Simulation summary

PBEsol + Boltzmann transport with a constant mean free path run on B6Ni12Y (R-3m), r2SCAN structure (remark: not checked against measurements) finished: transverse orbital magnetoresistance Δρ/ρ (averaged over three axes, with field times mean free path at 100 T nm) = 2.3 %, transverse orbital magnetoresistance Δρ/ρ (averaged over three axes, with field times mean free path at 1000 T nm) = 51 %, longitudinal orbital magnetoresistance Δρ/ρ (averaged over three axes, with field times mean free path at 100 T nm) = 1.1 %, longitudinal orbital magnetoresistance Δρ/ρ (averaged over three axes, with field times mean free path at 1000 T nm) = 22 %
LAK + Boltzmann transport with a constant mean free path run on C5Y4 (Pbam), r2SCAN structure, axes c < a < b (remark: not checked against measurements) finished: transverse orbital magnetoresistance Δρ/ρ (averaged over three axes, with field times mean free path at 100 T nm) = 1.1 %, transverse orbital magnetoresistance Δρ/ρ (averaged over three axes, with field times mean free path at 1000 T nm) = 28 %, longitudinal orbital magnetoresistance Δρ/ρ (averaged over three axes, with field times mean free path at 100 T nm) = 0.56 %, longitudinal orbital magnetoresistance Δρ/ρ (averaged over three axes, with field times mean free path at 1000 T nm) = 14 %
PBEsol + Boltzmann transport with a constant mean free path run on Ir2Y5 (C2/c), r2SCAN structure, axes b < c < a (remark: not checked against measurements) finished: transverse orbital magnetoresistance Δρ/ρ (averaged over three axes, with field times mean free path at 100 T nm) = 5.7 %, transverse orbital magnetoresistance Δρ/ρ (averaged over three axes, with field times mean free path at 1000 T nm) = 110 %, longitudinal orbital magnetoresistance Δρ/ρ (averaged over three axes, with field times mean free path at 100 T nm) = 3.0 %, longitudinal orbital magnetoresistance Δρ/ρ (averaged over three axes, with field times mean free path at 1000 T nm) = 43 %
PBEsol + Boltzmann transport with a constant mean free path run on Ge3Zr5 (P6_3/mcm), r2SCAN structure (remark: not checked against measurements) finished: transverse orbital magnetoresistance Δρ/ρ (averaged over three axes, with field times mean free path at 100 T nm) = 1.9 %, transverse orbital magnetoresistance Δρ/ρ (averaged over three axes, with field times mean free path at 1000 T nm) = 41 %, longitudinal orbital magnetoresistance Δρ/ρ (averaged over three axes, with field times mean free path at 100 T nm) = 0.77 %, longitudinal orbital magnetoresistance Δρ/ρ (averaged over three axes, with field times mean free path at 1000 T nm) = 13 %
PBEsol + Boltzmann transport with a constant mean free path run on NbCoSi (Pnma), r2SCAN structure, axes b < a < c (remark: not checked against measurements) finished: transverse orbital magnetoresistance Δρ/ρ (averaged over three axes, with field times mean free path at 100 T nm) = 2.4 %, transverse orbital magnetoresistance Δρ/ρ (averaged over three axes, with field times mean free path at 1000 T nm) = 80 %, longitudinal orbital magnetoresistance Δρ/ρ (averaged over three axes, with field times mean free path at 100 T nm) = 1.0 %, longitudinal orbital magnetoresistance Δρ/ρ (averaged over three axes, with field times mean free path at 1000 T nm) = 21 %
r2SCAN + Boltzmann transport with a constant mean free path run on nickelphosphide (Ni3P), r2SCAN structure (remark: not checked against measurements) finished: transverse orbital magnetoresistance Δρ/ρ (averaged over three axes, with field times mean free path at 100 T nm) = 2.3 %, transverse orbital magnetoresistance Δρ/ρ (averaged over three axes, with field times mean free path at 1000 T nm) = 60 %, longitudinal orbital magnetoresistance Δρ/ρ (averaged over three axes, with field times mean free path at 100 T nm) = 0.96 %, longitudinal orbital magnetoresistance Δρ/ρ (averaged over three axes, with field times mean free path at 1000 T nm) = 23 %
HSE06 + Boltzmann transport with a constant mean free path run on beta′-AuZn, r2SCAN structure (remark: not checked against measurements; the lattice has imaginary phonons at 295 K in one or more functionals) finished: transverse orbital magnetoresistance Δρ/ρ (averaged over three axes, with field times mean free path at 100 T nm) = 0.39 %, transverse orbital magnetoresistance Δρ/ρ (averaged over three axes, with field times mean free path at 1000 T nm) = 15 %, longitudinal orbital magnetoresistance Δρ/ρ (averaged over three axes, with field times mean free path at 100 T nm) = 0.14 %, longitudinal orbital magnetoresistance Δρ/ρ (averaged over three axes, with field times mean free path at 1000 T nm) = 5.9 %
LAK + Boltzmann transport with a constant mean free path run on AsIrLa (I4_1md), r2SCAN structure (remark: not checked against measurements) finished: transverse orbital magnetoresistance Δρ/ρ (averaged over three axes, with field times mean free path at 100 T nm) = 1.8 %, transverse orbital magnetoresistance Δρ/ρ (averaged over three axes, with field times mean free path at 1000 T nm) = 45 %, longitudinal orbital magnetoresistance Δρ/ρ (averaged over three axes, with field times mean free path at 100 T nm) = 0.48 %, longitudinal orbital magnetoresistance Δρ/ρ (averaged over three axes, with field times mean free path at 1000 T nm) = 9.3 %
HSE06 + Boltzmann transport with a constant mean free path run on LiS6Ti3 (P-3m1), r2SCAN structure (remark: not checked against measurements; without dispersion, so weakly bound layers or chains may lie too far apart) finished: transverse orbital magnetoresistance Δρ/ρ (averaged over three axes, with field times mean free path at 100 T nm) = 1.4 %, transverse orbital magnetoresistance Δρ/ρ (averaged over three axes, with field times mean free path at 1000 T nm) = 70 %, longitudinal orbital magnetoresistance Δρ/ρ (averaged over three axes, with field times mean free path at 100 T nm) = 0.54 %, longitudinal orbital magnetoresistance Δρ/ρ (averaged over three axes, with field times mean free path at 1000 T nm) = 37 %
LAK + Boltzmann transport with a constant mean free path run on Ga9Pt2Y3 (Immm), r2SCAN structure, axes a < b < c (remark: not checked against measurements) finished: transverse orbital magnetoresistance Δρ/ρ (averaged over three axes, with field times mean free path at 100 T nm) = 1.9 %, transverse orbital magnetoresistance Δρ/ρ (averaged over three axes, with field times mean free path at 1000 T nm) = 49 %, longitudinal orbital magnetoresistance Δρ/ρ (averaged over three axes, with field times mean free path at 100 T nm) = 0.91 %, longitudinal orbital magnetoresistance Δρ/ρ (averaged over three axes, with field times mean free path at 1000 T nm) = 17 %
r2SCAN + Boltzmann transport with a constant mean free path run on BaIn2Ir (Cmcm), r2SCAN structure, axes a < c < b (remark: not checked against measurements) finished: transverse orbital magnetoresistance Δρ/ρ (averaged over three axes, with field times mean free path at 100 T nm) = 2.8 %, transverse orbital magnetoresistance Δρ/ρ (averaged over three axes, with field times mean free path at 1000 T nm) = 62 %, longitudinal orbital magnetoresistance Δρ/ρ (averaged over three axes, with field times mean free path at 100 T nm) = 1.1 %, longitudinal orbital magnetoresistance Δρ/ρ (averaged over three axes, with field times mean free path at 1000 T nm) = 18 %
r2SCAN + spin-orbit coupling + Boltzmann transport with a constant mean free path run on Chevrel phase InMo6Se8 (R-3), r2SCAN structure (remark: not checked against measurements) finished: transverse orbital magnetoresistance Δρ/ρ (averaged over three axes, with field times mean free path at 100 T nm) = 1.5 %, transverse orbital magnetoresistance Δρ/ρ (averaged over three axes, with field times mean free path at 1000 T nm) = 51 %, longitudinal orbital magnetoresistance Δρ/ρ (averaged over three axes, with field times mean free path at 100 T nm) = 1.2 %, longitudinal orbital magnetoresistance Δρ/ρ (averaged over three axes, with field times mean free path at 1000 T nm) = 40 %
PBEsol + Boltzmann transport with a constant mean free path run on O6RbTe2 (Fd-3m), r2SCAN structure (remark: not checked against measurements) finished: transverse orbital magnetoresistance Δρ/ρ (averaged over three axes, with field times mean free path at 100 T nm) = 7.8 %, transverse orbital magnetoresistance Δρ/ρ (averaged over three axes, with field times mean free path at 1000 T nm) = 270 %, longitudinal orbital magnetoresistance Δρ/ρ (averaged over three axes, with field times mean free path at 100 T nm) = 1.1 %, longitudinal orbital magnetoresistance Δρ/ρ (averaged over three axes, with field times mean free path at 1000 T nm) = 12 %
HSE06 + Boltzmann transport with a constant mean free path run on Rb2Hg7 (P-3m1), r2SCAN structure (remark: not checked against measurements) finished: transverse orbital magnetoresistance Δρ/ρ (averaged over three axes, with field times mean free path at 100 T nm) = 3.1 %, transverse orbital magnetoresistance Δρ/ρ (averaged over three axes, with field times mean free path at 1000 T nm) = 71 %, longitudinal orbital magnetoresistance Δρ/ρ (averaged over three axes, with field times mean free path at 100 T nm) = 1.3 %, longitudinal orbital magnetoresistance Δρ/ρ (averaged over three axes, with field times mean free path at 1000 T nm) = 22 %
LAK + Boltzmann transport with a constant mean free path run on YRuB2 (Pnma), r2SCAN structure, axes b < a < c (remark: not checked against measurements) finished: transverse orbital magnetoresistance Δρ/ρ (averaged over three axes, with field times mean free path at 100 T nm) = 2.0 %, transverse orbital magnetoresistance Δρ/ρ (averaged over three axes, with field times mean free path at 1000 T nm) = 62 %, longitudinal orbital magnetoresistance Δρ/ρ (averaged over three axes, with field times mean free path at 100 T nm) = 1.0 %, longitudinal orbital magnetoresistance Δρ/ρ (averaged over three axes, with field times mean free path at 1000 T nm) = 19 %
LAK + Boltzmann transport with a constant mean free path run on K2Mg5Sn3 (I4/mmm), r2SCAN structure (remark: not checked against measurements) finished: transverse orbital magnetoresistance Δρ/ρ (averaged over three axes, with field times mean free path at 100 T nm) = 5.4 %, transverse orbital magnetoresistance Δρ/ρ (averaged over three axes, with field times mean free path at 1000 T nm) = 120 %, longitudinal orbital magnetoresistance Δρ/ρ (averaged over three axes, with field times mean free path at 100 T nm) = 2.8 %, longitudinal orbital magnetoresistance Δρ/ρ (averaged over three axes, with field times mean free path at 1000 T nm) = 35 %
HSE06 + Boltzmann transport with a constant mean free path run on Ni2NbSn (Fm-3m), r2SCAN structure (remark: not checked against measurements; the lattice has imaginary phonons at 295 K in one or more functionals) finished: transverse orbital magnetoresistance Δρ/ρ (averaged over three axes, with field times mean free path at 100 T nm) = 0.17 %, transverse orbital magnetoresistance Δρ/ρ (averaged over three axes, with field times mean free path at 1000 T nm) = 8.9 %, longitudinal orbital magnetoresistance Δρ/ρ (averaged over three axes, with field times mean free path at 100 T nm) = 0.23 %, longitudinal orbital magnetoresistance Δρ/ρ (averaged over three axes, with field times mean free path at 1000 T nm) = 12 %
LAK + Boltzmann transport with a constant mean free path run on Cu5Sn2Te7 (C2), r2SCAN structure, axes b < c < a (remark: not checked against measurements; without dispersion, so weakly bound layers or chains may lie too far apart) finished: transverse orbital magnetoresistance Δρ/ρ (averaged over three axes, with field times mean free path at 100 T nm) = 2.2 %, transverse orbital magnetoresistance Δρ/ρ (averaged over three axes, with field times mean free path at 1000 T nm) = 50 %, longitudinal orbital magnetoresistance Δρ/ρ (averaged over three axes, with field times mean free path at 100 T nm) = 1.4 %, longitudinal orbital magnetoresistance Δρ/ρ (averaged over three axes, with field times mean free path at 1000 T nm) = 26 %
LAK + Boltzmann transport with a constant mean free path run on rock salt AsSn, r2SCAN structure (remark: not checked against measurements) finished: transverse orbital magnetoresistance Δρ/ρ (averaged over three axes, with field times mean free path at 100 T nm) = 0.21 %, transverse orbital magnetoresistance Δρ/ρ (averaged over three axes, with field times mean free path at 1000 T nm) = 8.4 %, longitudinal orbital magnetoresistance Δρ/ρ (averaged over three axes, with field times mean free path at 100 T nm) = 0.051 %, longitudinal orbital magnetoresistance Δρ/ρ (averaged over three axes, with field times mean free path at 1000 T nm) = 3.1 %
LAK + Boltzmann transport with a constant mean free path run on Hf3Te2 (I4/mmm), r2SCAN structure (remark: not checked against measurements; without dispersion, so weakly bound layers or chains may lie too far apart) finished: transverse orbital magnetoresistance Δρ/ρ (averaged over three axes, with field times mean free path at 100 T nm) = 0.96 %, transverse orbital magnetoresistance Δρ/ρ (averaged over three axes, with field times mean free path at 1000 T nm) = 38 %, longitudinal orbital magnetoresistance Δρ/ρ (averaged over three axes, with field times mean free path at 100 T nm) = 0.29 %, longitudinal orbital magnetoresistance Δρ/ρ (averaged over three axes, with field times mean free path at 1000 T nm) = 13 %
PBEsol + Boltzmann transport with a constant mean free path run on L21 GaNi2Ta, r2SCAN structure (remark: not checked against measurements; the lattice has imaginary phonons at 295 K in one or more functionals) finished: transverse orbital magnetoresistance Δρ/ρ (averaged over three axes, with field times mean free path at 100 T nm) = 0.57 %, transverse orbital magnetoresistance Δρ/ρ (averaged over three axes, with field times mean free path at 1000 T nm) = 34 %, longitudinal orbital magnetoresistance Δρ/ρ (averaged over three axes, with field times mean free path at 100 T nm) = 0.20 %, longitudinal orbital magnetoresistance Δρ/ρ (averaged over three axes, with field times mean free path at 1000 T nm) = 4.0 %
r2SCAN + Boltzmann transport with a constant mean free path run on As2Hf (Pnma), r2SCAN structure, axes b < a < c (remark: not checked against measurements) finished: transverse orbital magnetoresistance Δρ/ρ (averaged over three axes, with field times mean free path at 100 T nm) = 3.6 %, transverse orbital magnetoresistance Δρ/ρ (averaged over three axes, with field times mean free path at 1000 T nm) = 100 %, longitudinal orbital magnetoresistance Δρ/ρ (averaged over three axes, with field times mean free path at 100 T nm) = 1.4 %, longitudinal orbital magnetoresistance Δρ/ρ (averaged over three axes, with field times mean free path at 1000 T nm) = 18 %
PBEsol + Boltzmann transport with a constant mean free path run on Cu2Sn2Sr (C2/m), r2SCAN structure, axes b < c < a (remark: not checked against measurements) finished: transverse orbital magnetoresistance Δρ/ρ (averaged over three axes, with field times mean free path at 100 T nm) = 1.3 %, transverse orbital magnetoresistance Δρ/ρ (averaged over three axes, with field times mean free path at 1000 T nm) = 36 %, longitudinal orbital magnetoresistance Δρ/ρ (averaged over three axes, with field times mean free path at 100 T nm) = 0.56 %, longitudinal orbital magnetoresistance Δρ/ρ (averaged over three axes, with field times mean free path at 1000 T nm) = 15 %
PBEsol + Boltzmann transport with a constant mean free path run on Sc3RuC4 (C2/m), r2SCAN structure, axes b < c < a (remark: not checked against measurements) finished: transverse orbital magnetoresistance Δρ/ρ (averaged over three axes, with field times mean free path at 100 T nm) = 2.0 %, transverse orbital magnetoresistance Δρ/ρ (averaged over three axes, with field times mean free path at 1000 T nm) = 58 %, longitudinal orbital magnetoresistance Δρ/ρ (averaged over three axes, with field times mean free path at 100 T nm) = 0.89 %, longitudinal orbital magnetoresistance Δρ/ρ (averaged over three axes, with field times mean free path at 1000 T nm) = 17 %
HSE06 + Boltzmann transport with a constant mean free path run on Ge4Ir (P3_121), r2SCAN structure (remark: not checked against measurements) finished: transverse orbital magnetoresistance Δρ/ρ (averaged over three axes, with field times mean free path at 100 T nm) = 2.7 %, transverse orbital magnetoresistance Δρ/ρ (averaged over three axes, with field times mean free path at 1000 T nm) = 120 %, longitudinal orbital magnetoresistance Δρ/ρ (averaged over three axes, with field times mean free path at 100 T nm) = 1.5 %, longitudinal orbital magnetoresistance Δρ/ρ (averaged over three axes, with field times mean free path at 1000 T nm) = 45 %
LAK + Boltzmann transport with a constant mean free path run on Rh5Y (P6/mmm), r2SCAN structure (remark: not checked against measurements) finished: transverse orbital magnetoresistance Δρ/ρ (averaged over three axes, with field times mean free path at 100 T nm) = 3.6 %, transverse orbital magnetoresistance Δρ/ρ (averaged over three axes, with field times mean free path at 1000 T nm) = 64 %, longitudinal orbital magnetoresistance Δρ/ρ (averaged over three axes, with field times mean free path at 100 T nm) = 1.8 %, longitudinal orbital magnetoresistance Δρ/ρ (averaged over three axes, with field times mean free path at 1000 T nm) = 23 %
LAK + Boltzmann transport with a constant mean free path run on CsCl-type LiPd (Pm-3m), r2SCAN structure (remark: not checked against measurements) finished: transverse orbital magnetoresistance Δρ/ρ (averaged over three axes, with field times mean free path at 100 T nm) = 0.033 %, transverse orbital magnetoresistance Δρ/ρ (averaged over three axes, with field times mean free path at 1000 T nm) = 1.4 %, longitudinal orbital magnetoresistance Δρ/ρ (averaged over three axes, with field times mean free path at 100 T nm) = 0.009 %, longitudinal orbital magnetoresistance Δρ/ρ (averaged over three axes, with field times mean free path at 1000 T nm) = 0.53 %
PBEsol + Boltzmann transport with a constant mean free path run on InLa2Rh2 (P4/mbm), r2SCAN structure (remark: not checked against measurements) finished: transverse orbital magnetoresistance Δρ/ρ (averaged over three axes, with field times mean free path at 100 T nm) = 2.9 %, transverse orbital magnetoresistance Δρ/ρ (averaged over three axes, with field times mean free path at 1000 T nm) = 78 %, longitudinal orbital magnetoresistance Δρ/ρ (averaged over three axes, with field times mean free path at 100 T nm) = 1.0 %, longitudinal orbital magnetoresistance Δρ/ρ (averaged over three axes, with field times mean free path at 1000 T nm) = 16 %
LAK + Boltzmann transport with a constant mean free path run on C54-Si2Ti, r2SCAN structure, axes a < b < c (remark: not checked against measurements) finished: transverse orbital magnetoresistance Δρ/ρ (averaged over three axes, with field times mean free path at 100 T nm) = 0.57 %, transverse orbital magnetoresistance Δρ/ρ (averaged over three axes, with field times mean free path at 1000 T nm) = 24 %, longitudinal orbital magnetoresistance Δρ/ρ (averaged over three axes, with field times mean free path at 100 T nm) = 0.27 %, longitudinal orbital magnetoresistance Δρ/ρ (averaged over three axes, with field times mean free path at 1000 T nm) = 10 %
r2SCAN + Boltzmann transport with a constant mean free path run on STa6 (P-1), r2SCAN structure, axes a < c < b (remark: not checked against measurements) finished: transverse orbital magnetoresistance Δρ/ρ (averaged over three axes, with field times mean free path at 100 T nm) = 4.1 %, transverse orbital magnetoresistance Δρ/ρ (averaged over three axes, with field times mean free path at 1000 T nm) = 100 %, longitudinal orbital magnetoresistance Δρ/ρ (averaged over three axes, with field times mean free path at 100 T nm) = 2.4 %, longitudinal orbital magnetoresistance Δρ/ρ (averaged over three axes, with field times mean free path at 1000 T nm) = 43 %
r2SCAN + spin-orbit coupling + Boltzmann transport with a constant mean free path run on CsCl-type HgLi, r2SCAN structure (remark: not checked against measurements) finished: transverse orbital magnetoresistance Δρ/ρ (averaged over three axes, with field times mean free path at 100 T nm) = 0.37 %, transverse orbital magnetoresistance Δρ/ρ (averaged over three axes, with field times mean free path at 1000 T nm) = 17 %, longitudinal orbital magnetoresistance Δρ/ρ (averaged over three axes, with field times mean free path at 100 T nm) = 0.095 %, longitudinal orbital magnetoresistance Δρ/ρ (averaged over three axes, with field times mean free path at 1000 T nm) = 4.6 %
HSE06 + Boltzmann transport with a constant mean free path run on Ge2Rh2Sr (I4/mmm), r2SCAN structure (remark: not checked against measurements) finished: transverse orbital magnetoresistance Δρ/ρ (averaged over three axes, with field times mean free path at 100 T nm) = 0.38 %, transverse orbital magnetoresistance Δρ/ρ (averaged over three axes, with field times mean free path at 1000 T nm) = 13 %, longitudinal orbital magnetoresistance Δρ/ρ (averaged over three axes, with field times mean free path at 100 T nm) = 0.11 %, longitudinal orbital magnetoresistance Δρ/ρ (averaged over three axes, with field times mean free path at 1000 T nm) = 3.6 %